First-principles data

With r2SCAN, we obtain for CoAl (cobalt monoaluminide) (space group P6_3/mmc) (no spin) a density of states within about 0.4 eV of the Fermi level of 0.895 states/eV per atom and an energy relative to the ferromagnetic start of 87.34 meV per Co atom.
With PBEsol, we obtain for Ta2NbW2C5 (space group R-3m) (+1.5% biaxial strain in the (0001) plane) (remark: doubtful) a density of states within about 0.2 eV of the Fermi level of 0.349 states/eV per atom.
With SevenNet-0 (machine-learned potential), we obtain for hexagonal trisodium phosphide (space group P6_3/mmc) a lowest optical phonon at the zone centre (negative if imaginary) of 84.49 cm⁻¹.
Calculations on LiMgBi (space group P4/nmm) with PBEsol yield a lowest optical phonon at the zone centre (negative if imaginary) of 46.71 cm⁻¹.
Calculations on double perovskite dicesium sodium yttrium hexachloride with r2SCAN (remark: doubtful) yield a hole mass (harmonic mean over directions) of 1.819 m_e.
Calculations on ordered Hf0.5Zr0.5O2 (space group P-4m2) with GW (G0W0@PBE) yield a theoretical smallest direct gap of 5.952 eV.
With PBEsol, we obtain for LaSrAlTiO6 (space group F-43m) a lowest optical phonon at the zone centre (negative if imaginary) of -134.2 cm⁻¹, a mean electronic relative permittivity of 5.235, a long-wavelength refractive index (mean over directions) of 2.288 and a birefringence (extraordinary less ordinary index) of 0.000.
With LDA, we obtain for ordered GaSe0.25S0.75 (space group P3m1) (-1.6% biaxial strain in the (0001) plane) a theoretical band gap of 1.4 eV.